First-principles data

tetragonal Al3CuNiPt [P4mm, tetragonal] / DFT (PBEsol) / frequency of the lowest Γ-point optical mode (negative values denote imaginary frequencies): 88.59 1/cm